Calculations on substitutional Sr on the Ca site in As1 Ca1 N1 Ni1 (P4/nmm) (on 1 of 8 sublattice sites) with HSE06 yield an average DOS within approximately ±0.4 eV of the Fermi level of 0.298 states/eV per atom.

With r2SCAN, we obtain for substitutional B on the P site (site 1 of 2) in Mg1 P1 Pt1 (Pmc2$_1$) (on 1 of 8 sublattice sites) an average DOS within approximately ±0.4 eV of the Fermi level of 0.207 states/eV per atom.

Calculations on TiTaW6 (P4/mmm) with r2SCAN+SOC yield an average DOS within approximately ±0.4 eV of the Fermi level of 0.583 states/eV per atom.

Calculations on Mg9LaSc2 (C2/m) with PBEsol yield an average DOS within approximately ±0.4 eV of the Fermi level of 0.923 states/eV per atom.

With LDA, we obtain for substitutional Pb on the In site (next to 9 In) in Co1 In8 (P31m) (on 1 of 24 sublattice sites) an average DOS within approximately ±0.4 eV of the Fermi level of 0.514 states/eV per atom.

With HISS, we obtain for substitutional La on the Sr site (8-fold site) in In3 Sr5 (Fmmm) (on 1 of 20 sublattice sites) an average DOS within approximately ±0.4 eV of the Fermi level of 0.758 states/eV per atom.

Calculations on Ir1 Mg3 Zn8 (P3m1) with r2SCAN yield an average DOS within approximately ±0.4 eV of the Fermi level of 0.256 states/eV per atom.

With v2-sregTM, we obtain for YAg7Al5 (C2) an average DOS within approximately ±0.4 eV of the Fermi level of 0.294 states/eV per atom.

With r2SCAN, we obtain for ordered MgIn$_{0.75}$Al$_{0.25}$ (P4/mmm) an average DOS within approximately ±0.4 eV of the Fermi level of 0.355 states/eV per atom.

Calculations on Ca1 O6 Ru1 Sr2 (P2$_1$/c) with r2SCAN yield an average DOS within approximately ±0.4 eV of the Fermi level of 0.329 states/eV per atom, a spin polarisation in the vicinity of the Fermi level of 98.59 % and a highest spin magnetic moment among all atomic sites of 1.229 μB.

Calculations on Al1 Co2 Ir1 Y2 (C2/m) with LDA yield an average DOS within approximately ±0.4 eV of the Fermi level of 1.062 states/eV per atom.

With PBEsol, we obtain for AgCu3 (C2/m) an average DOS within approximately ±0.4 eV of the Fermi level of 0.291 states/eV per atom.

Calculations on neutral O in an interstitial position in Cu1 Rh3 (C2/m) (32 atoms/cell) with HSE12s yield an average DOS within approximately ±0.4 eV of the Fermi level of 0.712 states/eV per atom.

With PBEsol, we obtain for Fe3 Sc1 Ti2 (P4/mmm) an average DOS within approximately ±0.4 eV of the Fermi level of 0.829 states/eV per atom.

With BEEF-vdW, we obtain for a neutral Ga monovacancy in Ca1 Ga2 Ni2 (I4/mmm) (25 atoms/cell) an average DOS within approximately ±0.4 eV of the Fermi level of 0.598 states/eV per atom.

With r2SCAN, we obtain for a neutral N monovacancy in Hf$_2$AlN MAX phase (32 atoms/cell) an average DOS within approximately ±0.4 eV of the Fermi level of 0.430 states/eV per atom.

With PBEsol, we obtain for substitutional Mn on the Mg site in Ba1 Mg1 Sr2 (C2/m) (on 1 of 8 sublattice sites) an average DOS within approximately ±0.4 eV of the Fermi level of 1.191 states/eV per atom, a spin polarisation in the vicinity of the Fermi level of -3.55 %, a total spin magnetic moment of the cell of 4.118 μB and a highest spin magnetic moment among all atomic sites of 4.374 μB.

With LDA, we obtain for a neutral La monovacancy in Al4 La1 Nb2 (I4/mmm) (28 atoms/cell) an average DOS within approximately ±0.4 eV of the Fermi level of 0.710 states/eV per atom.

Calculations on neutral Sr on the La site in La1 P2 Pt2 Sr1 (P-3m1) (24 atoms/cell) with HSE06 yield an average DOS within approximately ±0.4 eV of the Fermi level of 0.249 states/eV per atom.

Calculations on a neutral La monovacancy in Ba3 La3 Mg1 Se8 (R-3m) (30 atoms/cell) with HSE03 yield an average DOS within approximately ±0.4 eV of the Fermi level of 0.096 states/eV per atom.

With vdW-DF2, we obtain for Al3 Pt2 (P-3m1) an average DOS within approximately ±0.4 eV of the Fermi level of 0.184 states/eV per atom.

Calculations on a neutral Pt interstitial in Pt5AlSn (P4/mmm) (28-atom cell) with r2SCAN+SOC yield an average DOS within approximately ±0.4 eV of the Fermi level of 0.426 states/eV per atom.

With PBEsol, we obtain for CoNi3Ge4 (Pm) an average DOS within approximately ±0.4 eV of the Fermi level of 0.355 states/eV per atom.

Calculations on Co substituting for Ru in Hf2RuSi2 (C2/m) (1 in 6) with r2SCAN yield an average DOS within approximately ±0.4 eV of the Fermi level of 0.465 states/eV per atom.

Calculations on neutral Zr on the Nb site (site 2 of 2) in C6 Cr1 Nb4 Zr1 (P2/m) (24 atoms/cell) with MVS (remark: not the ground state) yield an average DOS within approximately ±0.4 eV of the Fermi level of 0.321 states/eV per atom, a spin polarisation in the vicinity of the Fermi level of 15.24 %, a total spin magnetic moment of the cell of 4.266 μB and a highest spin magnetic moment among all atomic sites of 2.440 μB.

Calculations on substitutional Se on the S site (next to 3 Hf and 3 Zr) in C2 Hf1 S2 Zr3 (P3m1) (on 1 of 8 sublattice sites) with PBEsol yield an average DOS within approximately ±0.4 eV of the Fermi level of 0.217 states/eV per atom.

Calculations on a neutral Pd vacancy in Rh2PdSn (I4/mmm) (32-atom cell) with SCAN yield an average DOS within approximately ±0.4 eV of the Fermi level of 1.012 states/eV per atom.

With LDA, we obtain for Mo3 Ta5 (P4/mmm) an average DOS within approximately ±0.4 eV of the Fermi level of 0.915 states/eV per atom.

Calculations on a neutral Co monovacancy (8-fold site) in Co2 Fe3 Ga3 (R3m) (48 atoms/cell) with PBEsol yield an average DOS within approximately ±0.4 eV of the Fermi level of 0.934 states/eV per atom, a spin polarisation in the vicinity of the Fermi level of -2.51 %, a total spin magnetic moment of the cell of 2.251 μB and a highest spin magnetic moment among all atomic sites of 2.593 μB.

With TM, we obtain for substitutional Zn on the Co site (12-fold site) in antiperovskite tetracobalt nitride (on 1 of 32 sublattice sites) an average DOS within approximately ±0.4 eV of the Fermi level of 0.980 states/eV per atom, a spin polarisation in the vicinity of the Fermi level of -70.69 %, a total spin magnetic moment of the cell of 47.88 μB and a highest spin magnetic moment among all atomic sites of 2.002 μB.

Calculations on TaMoS3Se (Cm) with HSE12s yield an average DOS within approximately ±0.4 eV of the Fermi level of 0.370 states/eV per atom.

Calculations on substitutional Zn on the In site in In4 Pd5 Pt4 (P-1) (on 1 of 8 sublattice sites) with PBEsol yield an average DOS within approximately ±0.4 eV of the Fermi level of 0.424 states/eV per atom.